DFT results

r²SCAN predicts that As4 Hf2 Ni2 Pd2 Zr1 (space group #42) has a hole effective mass m_h* harmonically averaged over directions of 0.309 m_0 and a formation energy referenced to the I-42m phases of Hf2ZrNi4As4 and Hf2ZrPd4As4 of 8.837 meV atom⁻¹.
HSE06 predicts that the (110) face of barium ruthenium oxide BaRu2O8 (space group #12) (14.1-Å-thick slab) has a largest on-site spin moment of 0.445 Bohr magnetons.
r²SCAN predicts that substitutional Y on the Ru site (Y_Ru) (site 1 of 2) in nine-layer rhombohedral BaRuO3 (on 1 of 6 sublattice sites) has a density of states within about 0.4 eV of the Fermi energy of 0.599 states/eV per atom.
BEEF-vdW predicts that the neutral Zr vacancy (V_Zr) (site 2 of 2) in ScZr3Pd12 intermetallic (space group #123) (periodic cell with 32 atoms) has a density of states within about 0.4 eV of the Fermi energy of 0.509 states/eV per atom.
HSE06 predicts that substitutional vanadium on the W site (site 2 of 3) in C2 N4 Ta3 W3 (space group #156) (8.33% V doping) has a density of states within about 0.4 eV of the Fermi energy of 0.088 states/eV per atom.
r²SCAN predicts that the (100) face of LaRuNiGa2 intermetallic (space group #129) (6.5-Å-thick slab) has a surface formation energy of 1.4 J/m2.
r²SCAN predicts that substitutional Au on the Fe site (Au_Fe) in FeRh6Pt intermetallic (space group #123) (on 1 of 4 sublattice sites) (remark: doubtful) has an energy of substitution of 1.0 eV.
LDA gives Al3 In2 P3 Sb2(11-20) surface (space group #160) (8.3-Å-thick slab) (remark: doubtful: it includes the strain energy of another functional's geometry) a surface formation energy of 0.6 J/m2.
r²SCAN gives Cu4Hf3Sn4 (space group I-42m) a lattice parameter a of 6.121 Å and a lattice parameter c of 12.21 Å.
r²SCAN predicts that substitutional Fe on the Ni site (Fe_Ni) in palladium nickel germanide PdNiGe (space group #129) (25% Fe doping) has a lattice parameter a of 3.616 Å, a lattice parameter c of 6.278 Å, an average distance from the dopant site to its 12 nearest neighbors of 2.618 Å and a relative variation of the volume per atom of 1.401 %.
LDA predicts that the (010) face of silver sulfide Ag2S3 (space group #43) (12.3-Å-thick slab) has a CBM depth below vacuum of 4.3 eV.
PBEsol predicts that Mn substituting for Ru (site 1 of 2) in Ba4LaRu3O12 (space group C2/m) (1 in 6) has a density of states within about 0.4 eV of the Fermi energy of 0.378 states/eV per atom, a degree of spin polarisation around E_F of -19.84 %, a net μ_spin per cell of 10.98 Bohr magnetons and a largest on-site spin moment of 2.381 Bohr magnetons.
HSE06 gives the (100) surface of Al4PAs2Sb (space group I-42m) (14.4 Å film) a ⟨d_NN⟩ of 2.437 Å, a film thickness (nucleus to nucleus) of 12.42 Å and a smallest interatomic separation of 2.378 Å.
HSE06 gives the (100) face of magnesium zinc selenide MgZnSe2 (space group #31) (10.2-Å-thick slab) an E_vac − E_VBM of 6.6 eV.
PBEsol predicts that the (10-11) surface of Co2PtNi2 (space group R-3m) (6.7 Å film) has a density of states within about 0.2 eV of the Fermi energy of 1.360 states/eV per atom, a degree of spin polarisation around E_F of -70.38 % and a largest on-site spin moment of 1.972 Bohr magnetons.
TM gives a neutral H self-interstitial (H_i) in β-KSiH3 (periodic cell with 40 atoms) a net μ_spin per cell of 1 Bohr magnetons and a largest on-site spin moment of 0.128 Bohr magnetons.
PBEsol+D3(BJ) predicts that Pb substituting for In in LaCuIn (space group P31m) (1 in 9) (remark: doubtful: it includes the strain energy of another functional's geometry) has an energy of substitution of 0.1 eV.
HSE06+D3(BJ) predicts that Ga3 In5 Se4 Te4 (space group #8) (remark: doubtful: it includes the strain energy of another functional's geometry) has a ΔE_f of -0.4 eV per atom.
HSE12s predicts that neutral Sn on the Cu site (Sn_Cu) (next to 1 Au, 2 Cu and 5 Sn) in AuCu6Sn5 intermetallic (space group #6) (periodic cell with 24 atoms) has a density of states within about 0.4 eV of the Fermi energy of 0.286 states/eV per atom.
HSE06 gives the (11-20) face of sodium barium arsenide Na4BaAs2 (space group #166) (12.5-Å-thick slab) a CBM depth below vacuum of 2.7 eV.
MS0 predicts that the (110) face of TaAu4 intermetallic (space group #139) (8.2-Å-thick slab) (remark: doubtful: it includes the strain energy of another functional's geometry) has a surface formation energy of 1.6 J/m2.
HSE06 predicts that the (11-20) face of gold cobalt oxide AuCoO2 (space group #166) (10.0-Å-thick slab) has a largest on-site spin moment of 2.904 Bohr magnetons.
N12 predicts that substitutional Al on the Zn site (Al_Zn) in NbPt9Zn2 intermetallic (space group #123) (on 1 of 4 sublattice sites) has an energy of substitution of -1.3 eV.
r²SCAN gives substitutional Ge on the Si site (Ge_Si) (site 4 of 6) in C1 Si11 (space group #115) (on 1 of 44 sublattice sites) a density of states within about 0.4 eV of the Fermi energy of 0.045 states/eV per atom.
r²SCAN gives the (100) face of cesium calcium manganese chloride CsCaMnCl6 (space group #5) (13.8-Å-thick slab) a CBM depth below vacuum of 6.2 eV.
r²SCAN predicts that Ga substituting for Fe in a sheet of Fe2NiTe2 (1 in 8) has a density of states within about 0.4 eV of the Fermi energy of 0.493 states/eV per atom, a degree of spin polarisation around E_F of -22.38 % and a largest on-site spin moment of 3.205 Bohr magnetons.
MACE-MPA-0 (machine-learned potential) gives CaLa3In8 intermetallic (space group #160) a ΔE_f of -0.5 eV per atom.
r²SCAN predicts that substitutional Co on the Cr site (Co_Cr) in CrAu5 intermetallic (space group #65) (on 1 of 4 sublattice sites) has a density of states within about 0.4 eV of the Fermi energy of 0.348 states/eV per atom, a degree of spin polarisation around E_F of 3.15 %, a net μ_spin per cell of 2.278 Bohr magnetons and a largest on-site spin moment of 3.941 Bohr magnetons.
SevenNet-0 (machine-learned potential) predicts that the scandium uranium cobalt germanide ScUCo3Ge (space group #186) has a ΔE_f of -0.4 eV per atom.
PBEsol gives the (100) face of Pt5Ag6 intermetallic (space group #12) (9.1-Å-thick slab) a density of states within about 0.2 eV of the Fermi energy of 0.793 states/eV per atom.
HSE06 predicts that a (110)-oriented film of Sc4RhGa3 intermetallic (roughly 9 angstroms thick) has a work function Φ of 3.9 eV.
GAM gives a neutral interstitial Xe atom (Xe_i) in magnesium indium tin oxide MgIn2SnO6 (space group #146) (40-site supercell, all Δμ = 0 relative to the elemental phases) an E_form of 10.1 eV.